Computed values

* c-silicon, Ga at a substitutional site paired with S at a substitutional site, charge 0, spin 1/2, about C3v symmetry, nucleus: Ga with 3 Si at 2.38 Å and 1 S at 2.59 Å, part of the defect, 4.0 Å from the atom with the most spin: PBEsol on HSE06 geometries (remark: probably depends on the cell's size) site spin magnetisation (Voronoi-cell integration) 0.024 electrons